Simulation summary

GGA-PBEsol gives a neutral yttrium vacancy (VY) (site 2 of 2) in GaScY<sub>2</sub>N<sub>4</sub> (R3m, rhombohedral) (32 atoms/cell) an average nearest-neighbor outward relaxation at the defect site of 0.132 Å and a maximum host-atom displacement of 0.155 Å.

GGA-PBEsol predicts that a neutral silicon vacancy (VSi) in MoSiC<sub>2</sub> (P6<sub>3</sub>mc, hexagonal) (32 atoms/cell) has an average nearest-neighbor outward relaxation at the defect site of 0.211 Å and a maximum host-atom displacement of 0.328 Å.